DFT results

[r²SCAN with HSE06's shift] hafnium titanium oxide glass (Hf0.8Ti0.2O2) (remark: a learned potential made the glass): calculated Tauc gap = 4.365 eV, refractive index at 633 nm = 2.154